Calculated properties

With MACE-MPA-0+D3(BJ) (machine-learned potential), we obtain for cubic BeZn3S4 [#215] an aggregate compressional wave velocity VP of 5.975 km s⁻¹, a polycrystalline transverse sound velocity of 3.164 km s⁻¹ and a θD from elastic constants of 401.7 K.
Calculations on cubic NiPtAl2 [#225] with PBEsol+DMFT yield a calculated band gap of 0.00 eV.
Calculations on tetragonal Sc4BiSb3Te4 [#107] with PBEsol yield a softest optical mode frequency at q = 0 (negative if unstable) of 43.63 cm⁻¹.
With DSH+SOC, we obtain for rhombohedral InGa6P7 [#160] (biaxially strained by +1% in the (0001) plane) a calculated band gap of 2.00 eV.
Calculations on monoclinic strontium metatantalate (SrTa2O6) [#12] (+1.2% shear deformation between [100] and [010]) with r2SCAN+D3(BJ)+SOC yield an energy relative to the unstrained structure of 0.318 meV atom⁻¹ and a τ_shear of 0.585 GPa.
With HSE06, we obtain for orthorhombic SrIn4AgPd2 [#71] a calculated band gap of 0.00 eV.
Calculations on cubic Y6InBiCO [#216] with MACE-MPA-0 (machine-learned potential) yield a VRH shear modulus G of 40.62 GPa, a Young's modulus E in the Hill approximation of 102.0 GPa, a highest Gamma-point phonon wavenumber of the calculated cell of 417.9 cm⁻¹, an E_mix (ref. Y6InBiO2 and Y6InBiC2, both Fm-3m) of -28.06 meV atom⁻¹, a Voigt-Reuss-Hill Poisson ratio ν_VRH of 0.256 and an aggregate compressional wave velocity VP of 4.394 km s⁻¹.
With PBEsol, we obtain for trigonal BaTlO6I [#149] (remark: without LO-TO splitting) a maximum zone-center phonon frequency (no LO-TO splitting) of 666 cm⁻¹.